Computed values

formula; space group; case; theory; result
C9H5N; P-1; at 1.5 GPa; PET-MAD-S 1.6+D3(BJ) (machine-learned potential); min. optical phonon freq. at Γ (imag. as negative) 45.48 1/cm
Hf-Mn-Au compound HfMnAu6; C2/m; -; DFT (r2SCAN); atomic volume 17.5 Å³ per atom